Q: What does B3LYP-D4/C-PCM with no outer waters give for the [Ti(H2PO4)(H2O)5]2+ cation in aqueous media (octahedral, doublet, ligand bound by 1 phosphoryl O, protonated at phosphoryl O ×2; ligand, in any protonation state: phosphate)?
A: The highest harmonic wavenumber is 3809 cm-1.